Simulation summary

Compound & Symmetry & Case & Functional & Formation energy [eV atom⁻¹] \\
\hline
Pb$_{2}$Cs$_{2}$Cl$_{5}$Br & Cmmm, orthorhombic & - & PBEsol & -1.53 \\
ordered NbAs$_{0.25}$P$_{0.75}$ & Cc, monoclinic & Cc atomic arrangement with 38% mixed pairs & PBE & -0.95 \\
Nb$_{2}$TaCO$_{2}$ & Cm, monoclinic & - & SevenNet-l3i5 (machine-learned potential) & -1.10 \\
CuSrOTe & Cmcm, orthorhombic & - & PBEsol & -1.10 \\
Pd2AuBi & Fm-3m & - & PBEsol & -0.21 \\
Ge$_{8}$S$_{3}$Se$_{2}$Te$_{3}$ & C2/m, monoclinic & - & r²SCAN & -0.07 \\
TlS & I4/mcm & - & r²SCAN & -0.15 \\
PtWHf$_{2}$Si$_{4}$ & Pm, monoclinic & - & PET-OMat-S (machine-learned potential) & -0.46 \\